{"compound": "Mg1 O1 Sc3", "space_group": "Pm3̄m", "system": "neutral Mg antisite on the Sc site (MgSc), 40-atom simulation cell, with respect to the elemental phases", "method": "vdW-DF-cx", "remark": "doubtful: it includes the strain energy of another functional's geometry", "defect formation energy [eV]": 0.98}